DFT results

Q: What does r2SCAN+rVV10 give for LiTaTe4Tl2 (I-42m, #121)?
A: The incompressibility is 24 GPa.